First-principles data

## gaseous GaMe2(dmae), name: (2-dimethylaminoethoxo)dimethylgallium
G0W0@ωB97X-D3(BJ)//ωB97X-D3(BJ) results
remark: not checked against measurements
binding energy of occupied level 14 (counted from the highest, with levels of like energy grouped): 17.2 eV
binding energy of occupied level 15 (counted from the highest, with levels of like energy grouped): 19.5 eV
binding energy of occupied level 16 (counted from the highest, with levels of like energy grouped): 21.3 eV
binding energy of occupied level 17 (counted from the highest, with levels of like energy grouped): 21.6 eV
binding energy of occupied level 18 (counted from the highest, with levels of like energy grouped): 23.9 eV
binding energy of occupied level 19 (counted from the highest, with levels of like energy grouped): 24.0 eV

## gaseous tBuNHNH2, name: tert-butylhydrazine
G0W0@ωB97X-D3(BJ)//ωB97X-D3(BJ) results
remark: not checked against measurements
binding energy of occupied level 14 (counted from the highest, with levels of like energy grouped): 22.2 eV
binding energy of occupied level 15 (counted from the highest, with levels of like energy grouped): 23.4 eV
binding energy of occupied level 16 (counted from the highest, with levels of like energy grouped): 25.9 eV
binding energy of occupied level 17 (counted from the highest, with levels of like energy grouped): 29.8 eV